Q: What does DD-r2SCAN give for Ti on Al's site in rhombohedral LaAlO3 in R-3c (in its lowest form at each charge) (remark: not checked against measurements)?
A: The transition level ε(+/0) measured from the VBM is 4.47 eV.

Q: What does DD-RSH-CAM give for vanadium at the aluminum position in cubic ordered Ga$_{0.25}$Al$_{0.75}$P in P$\bar{4}$3m, No. 215 (ordered alloy) (remark: less sure for a partly filled d or f shell; this method missed its lab check)?
A: The acceptor ionization energy (0/−) is 1.93 eV and the transition level ε(0/−) measured down from the CBM is 0.53 eV.

Task: estimate the HISS result for Ca on Ga's site next to Mn on Ga's site in wurtzite GaN in P63mc (net spin 2 μB at charge +1 and 3 μB at charge 0) (remark: this method missed its lab check).
Answer: transition level ε(+/0) measured from the VBM 0.84 eV and donor ionization energy (+/0) 3.21 eV

Q: What does r2SCAN give for the vacancy-fluorine pair (VO–FO) in α-quartz silicon(IV) oxide (spin-polarized, total moment 0 μB at charge state +3 and 1 μB at charge state +2, not the lowest-energy structure but a metastable one at charge state +2) (remark: one charge is never the lowest (negative U); the pair isn't bound at some charges; an unsure charge correction; this method missed its lab check)?
A: The transition level ε(3+/2+) measured from the VBM is 2.25 eV and the transition level ε(3+/2+) measured down from the CBM is 4.36 eV.

Q: What does DD-r2SCAN give for the vacancy-lanthanum pair (VO–LaHf) in zircon-type hafnium(IV) silicate (most stable geometry for each charge state) (remark: not checked against measurements)?
A: The transition level ε(+/−) measured from the VBM is 4.46 eV, the dε(+1/-1)/dP, referenced to the VBM is -4 meV/GPa and the pressure derivative of the (+1/-1) level depth below the conduction-band minimum is 28 meV/GPa.

Task: estimate the rev-vdW-DF2 result for Re adatom on a freestanding 2H-MoS$_2$ monolayer (remark: the same atoms are lower as another defect; such values missed their lab check).
Answer: acceptor ionization energy (0/−) 1.43 eV, transition level ε(0/−) measured down from the CBM 0.30 eV and ε(0/-1) vs. vacuum -4.73 eV

Q: What does DD-RSH-CAM give for phosphorus at the antimony position (PSb) in stibnite (diantimony trisulfide) (at the 4c position, 6 × S at ⟨d⟩ = 2.84 Å) (remark: a lower state may be missing)?
A: The transition level ε(2+/0) measured from the VBM is 0.50 eV and the transition level ε(2+/0) measured down from the CBM is 1.31 eV.

Task: estimate the r2SCAN result for the vacancy-calcium pair (VO–CaHf) in monoclinic hafnium(IV) oxide in P2$_1$/c, No. 14 (3-fold Hf-coordinated O site, mean distance 2.08 Å, total magnetic moment 0 μB for q = +2 and 1 μB for q = +1, metastable configuration for q = +1) (remark: one charge is never the lowest (negative U); this method missed its lab check).
Answer: transition level ε(2+/+) measured from the VBM 0.30 eV and transition level ε(2+/+) measured down from the CBM 4.28 eV

Task: estimate the r2SCAN with HSE06 band edges + a polaron self-interaction correction result for palladium at the tantalum position (PdTa) in LiNbO3-type lithium metatantalate (remark: less sure for a partly filled d or f shell; a charge may not be stable; the host's gap is unsure).
Answer: transition level ε(+/0) measured from the VBM 1.25 eV, donor ionization energy (+/0) 4.19 eV, acceptor ionization energy (0/−) 1.35 eV and transition level ε(0/−) measured down from the CBM 4.08 eV

Q: What does r2SCAN with HSE06 band edges give for Rh on Nb's site in B-Nb2O5 in C2/c (remark: less sure for a partly filled d or f shell; the host's gap is unsure)?
A: The transition level ε(2+/+) measured from the VBM is 0.75 eV, the transition level ε(2+/+) measured down from the CBM is 3.31 eV, the transition level ε(+/0) measured from the VBM is 1.44 eV and the donor ionization energy (+/0) is 2.62 eV.

Q: What does r2SCAN give for Ir on Zr's site in monoclinic ZrO2 in P21/c (net spin 4 μB at charge +3 and 3 μB at charge +2) (remark: the spin is unsure; one charge would lose its carrier to a band; the host itself traps this carrier about as well; this method missed its lab check)?
A: The transition level ε(3+/2+) measured from the VBM is -0.31 eV and the transition level ε(3+/2+) measured down from the CBM is 4.46 eV.

Task: estimate the r2SCAN with HSE06 band edges result for a nickel interstitial (Ni$_\text{i}$) in cubic scandium sesquioxide (remark: a lower state may be missing; less sure for a partly filled d or f shell; an unsure finite-size correction; the carriers may be the host's own; a charge may not be stable; the host's gap may be too narrow).
Answer: transition level ε(4+/3+) measured from the VBM 0.47 eV and transition level ε(4+/3+) measured down from the CBM 5.23 eV